ωB97M-V/SMD//B3LYP-D4 run on the third intermediate in the aqueous cleavage of the Si-N bond of Si(NHSiH3)(NH2)2-NHSiH3 (a cluster model of silicon nitride) by H2PO4⁻, 3 further explicit waters, etchant at 1 mol/L, associative path; at this point: adduct finished: Wiberg bond index (WBI) for the Si-N bond to the departing group = 0.41, intrinsic atomic orbital partial charge on the central silicon atom = 1.73 e, charge of the departing N atom in the intrinsic atomic orbital basis = -0.94 e, WBI(Si–O, new bond) = 0.70
ωB97M-V/SMD//B3LYP-D4 run on third stable intermediate on the aqueous H3PO4 pathway for Si-N bond breaking in Si(NH2)2(OH)-NHSiH3 as a cluster model of silicon nitride, 3 further explicit waters, etchant at 1 mol/L, associative path; at this point: adduct finished: Wiberg bond index (WBI) for the Si-N bond to the departing group = 0.67, intrinsic atomic orbital partial charge on the central silicon atom = 1.75 e, charge of the departing N atom in the intrinsic atomic orbital basis = -1.20 e
ωB97M-V/SMD//B3LYP-D4 run on TS1 (Si(OSiH3)3-OH + NH3, Si–O cleavage, SiO2 cluster model, aq.), 3 further explicit waters, etchant at 1 mol/L, associative path; at this point: Si-N forms finished: Wiberg bond order (WBO) of the forming silicon–nitrogen bond = 0.18
ωB97M-V/SMD//B3LYP-D4 run on second transition state in the aqueous cleavage of the Si-N bond of SiF2-NH in the ring SiF2NH(SiH2NH) (a cluster model of silicon nitride) by water, 3 further explicit waters, in pure water, associative path; at this point: 3 H transfers finished: Wiberg bond index (WBI) for the Si-N bond to the departing group = 0.56, intrinsic atomic orbital partial charge on the central silicon atom = 1.88 e, charge of the departing N atom in the intrinsic atomic orbital basis = -1.18 e
ωB97M-V/SMD//B3LYP-D4 run on second Si–N cleavage intermediate of Si(NH2)2(OH)-NHSiH3 (SiN_x cluster model) in aqueous medium with HF as the attacking reagent, no further explicit waters, etchant at 1 mol/L, associative path; at this point: adduct finished: Wiberg bond index (WBI) for the Si-N bond to the departing group = 0.37, intrinsic atomic orbital partial charge on the central silicon atom = 1.78 e, charge of the departing N atom in the intrinsic atomic orbital basis = -0.94 e, WBI(Si–F, new bond) = 0.53
ωB97M-V/SMD//B3LYP-D4 run on second intermediate for Si-N bond breaking in wet etching of silicon nitride by aqueous HF2⁻ (cluster model Si(NH2)3-NH2), 2 further explicit waters, etchant at 1 mol/L, associative path; at this point: adduct finished: Wiberg bond index (WBI) for the Si-N bond to the departing group = 0.41, intrinsic atomic orbital partial charge on the central silicon atom = 1.76 e, charge of the departing N atom in the intrinsic atomic orbital basis = -0.79 e, WBI(Si–F, new bond) = 0.47
ωB97M-V/SMD//B3LYP-D4 run on second transition state of Si-N bond rupture in the wet etching of SiCN by aqueous OH⁻ (cluster model Si(OH)3-N(CH3)SiH3), 3 further explicit waters, etchant at 1 mol/L, associative path; at this point: H transfer finished: Wiberg bond index (WBI) for the Si-N bond to the departing group = 0.47, intrinsic atomic orbital partial charge on the central silicon atom = 1.83 e, charge of the departing N atom in the intrinsic atomic orbital basis = -0.91 e
ωB97M-V/SMD//B3LYP-D4 run on third stable intermediate on the aqueous HF pathway for Si-N bond breaking in SiF3-N(SiH3)2 as a cluster model of silicon nitride, 6 further explicit waters, etchant at 1 mol/L, associative path; at this point: adduct finished: Wiberg bond index (WBI) for the Si-N bond to the departing group = 0.42, intrinsic atomic orbital partial charge on the central silicon atom = 1.96 e, charge of the departing N atom in the intrinsic atomic orbital basis = -1.09 e, WBI(Si–O, new bond) = 0.45